Simulation summary

crystal; symmetry; case; theory; remark; result
MnBr2; -; sheet, +1.5% biaxial strain in its plane; MACE-MPA-0 (machine-learned potential); -; "ΔE vs. the undeformed cell 2.688 meV per atom; mean in-plane stress (σxx + σyy)/2 (negative in compression) 0.631 N/m"
Sn3Ge4SeTe6; No. 8; -1% biaxial strain in the (001) plane; GGA-PBEsol; -; "ΔE vs. the undeformed cell 1.120 meV per atom; mean in-plane stress σ∥ (positive = tensile) -0.610 GPa"
Al2NP; No. 156; -1% biaxial strain in the (0001) plane; GGA-PBEsol; -; "ΔE vs. the undeformed cell 2.013 meV per atom; mean in-plane stress σ∥ (positive = tensile) -2.014 GPa"
cubic perovskite SrSnO3; -; +1% uniaxial strain along [001]; GGA-PBE; -; "ΔE vs. the undeformed cell 0.913 meV per atom; applied uniaxial stress (σ > 0 for tension) 2.307 GPa"
Pt2GeSi; No. 31; +2% biaxial strain in the (010) plane; PW91; doubtful: it includes the strain energy of another functional's geometry; ΔE vs. the undeformed cell -2.419 meV per atom
pilsenite (Bi4Te3); R-3m; -3% biaxial strain in the (0001) plane; GFN1-xTB (tight binding); -; "ΔE vs. the undeformed cell 10.13 meV per atom; mean in-plane stress σ∥ (positive = tensile) -1.744 GPa"
2H-WSe2; No. 194; +4.5% biaxial strain in the (0001) plane, other dimensions held; GFN1-xTB (tight binding); -; "ΔE vs. the undeformed cell 45.09 meV per atom; mean in-plane stress σ∥ (positive = tensile) 7.836 GPa"
Li2InPb; No. 225; +3% biaxial strain in the (001) plane; r²SCAN; -; "ΔE vs. the undeformed cell 4.397 meV per atom; mean in-plane stress σ∥ (positive = tensile) 1.054 GPa"
TiNbO4; No. 119; +1.6% uniaxial strain along [110]; MACE-MPA-0 (machine-learned potential); -; "ΔE vs. the undeformed cell 1.379 meV per atom; applied uniaxial stress (σ > 0 for tension) 2.232 GPa"
Na2ClBr; No. 166; +2% biaxial strain in the (10-10) plane; PBE+D3(BJ); -; "ΔE vs. the undeformed cell 2.563 meV per atom; mean in-plane stress σ∥ (positive = tensile) 0.832 GPa"
Si2GeO6; No. 5; +3% biaxial strain in the (001) plane; GGA-PBE; -; "ΔE vs. the undeformed cell 5.318 meV per atom; mean in-plane stress σ∥ (positive = tensile) 2.102 GPa"
Al4SbP3; P-43m; -1% uniaxial strain along [001]; AM05; -; "ΔE vs. the undeformed cell 0.533 meV per atom; applied uniaxial stress (σ > 0 for tension) -0.730 GPa"
GeSiN2O; No. 4; -0.75% biaxial strain in the (100) plane; GGA-PBE; -; "ΔE vs. the undeformed cell 1.331 meV per atom; mean in-plane stress σ∥ (positive = tensile) -1.692 GPa"
Ti2TaNi2PdGe3; Amm2; +1.5% biaxial strain in the (001) plane, other dimensions held; vdW-DF; -; "ΔE vs. the undeformed cell 7.854 meV per atom; mean in-plane stress σ∥ (positive = tensile) 4.777 GPa"
Se; P3121; -3% biaxial strain in the (0001) plane; PBE+D3(BJ); -; "ΔE vs. the undeformed cell 5.095 meV per atom; mean in-plane stress σ∥ (positive = tensile) -1.147 GPa"
C; -; ultrathin sheet, +2.25% uniaxial strain in its plane, at right angles to a shortest lattice vector; r²SCAN; -; "ΔE vs. the undeformed cell 13.71 meV per atom; uniaxial stress (tension positive) 7.725 N/m"
CrHf4NbN6; No. 164; +2.4% uniaxial strain along [0001], other dimensions held; GGA-PBEsol; doubtful; ΔE vs. the undeformed cell 7.809 meV per atom
InGaSe2; No. 160; +4.5% uniaxial strain along [1-100]; PBEsol+D3(BJ); -; "ΔE vs. the undeformed cell 10.31 meV per atom; applied uniaxial stress (σ > 0 for tension) 2.969 GPa"
Fe7Co; No. 229; +2.4% biaxial strain in the (001) plane, other dimensions held; GGA-PBEsol; doubtful; ΔE vs. the undeformed cell 17.00 meV per atom
ScGaN2; C2/m; +2% biaxial strain in the (001) plane; LDA; -; "ΔE vs. the undeformed cell 9.786 meV per atom; mean in-plane stress σ∥ (positive = tensile) 7.380 GPa"
GeSiO4; No. 65; -2% uniaxial strain along [100]; rigid-ion Morse (force field); -; "ΔE vs. the undeformed cell 4.024 meV per atom; applied uniaxial stress (σ > 0 for tension) -7.476 GPa"
SiGe; No. 12; -0.75% biaxial strain in the (100) plane; Tersoff (force field); -; "ΔE vs. the undeformed cell 1.447 meV per atom; mean in-plane stress σ∥ (positive = tensile) -1.467 GPa"
SnSiGe2; Cm; +1% uniaxial strain along [100]; PET-OMat-S+D3(BJ) (machine-learned potential); -; "ΔE vs. the undeformed cell 0.790 meV per atom; applied uniaxial stress (σ > 0 for tension) 1.021 GPa"
Pb2BiTaO6; Amm2; +1% biaxial strain in the (001) plane, other dimensions held; MACE-MPA-0 (machine-learned potential); -; "ΔE vs. the undeformed cell 2.046 meV per atom; mean in-plane stress σ∥ (positive = tensile) 1.823 GPa"
1T-SnSe2; No. 164; +2% biaxial strain in the (0001) plane; PET-OMat-S+D3(BJ) (machine-learned potential); -; "ΔE vs. the undeformed cell 3.616 meV per atom; mean in-plane stress σ∥ (positive = tensile) 1.337 GPa"
BaTiO3; Amm2; -2.4% biaxial strain in the (001) plane; rigid-ion Morse (force field); doubtful; "ΔE vs. the undeformed cell 16.83 meV per atom; mean in-plane stress σ∥ (positive = tensile) -9.101 GPa"
CdHgZnS3; No. 156; -3.6% biaxial strain in the (0001) plane, other dimensions held; GGA-PBEsol; -; "ΔE vs. the undeformed cell 29.60 meV per atom; mean in-plane stress σ∥ (positive = tensile) -5.870 GPa"
B2 CoAl; No. 221; +1% biaxial strain in the (001) plane; EAM (force field); -; "ΔE vs. the undeformed cell 0.427 meV per atom; mean in-plane stress σ∥ (positive = tensile) 0.542 GPa"
Al2PAs; P3m1; +3% uniaxial strain along [0001], other dimensions held; PET-OMAD-S (machine-learned potential); -; "ΔE vs. the undeformed cell 8.528 meV per atom; applied uniaxial stress (σ > 0 for tension) 4.123 GPa"
Ti4PdPt3Sn4; P-43m; +4.5% shear strain between [110] and [001]; PET-MAD-S 1.6 (machine-learned potential); -; "ΔE vs. the undeformed cell 7.806 meV per atom; shear stress component 2.813 GPa"
Al2Se3; P-3m1; +1.6% uniaxial strain along [1-100]; PBE+D3(BJ); -; "ΔE vs. the undeformed cell 1.969 meV per atom; applied uniaxial stress (σ > 0 for tension) 1.872 GPa"
Cs2HgF4; No. 139; -3% biaxial strain in the (001) plane; PBE+D3(BJ); -; "ΔE vs. the undeformed cell 9.528 meV per atom; mean in-plane stress σ∥ (positive = tensile) -2.360 GPa"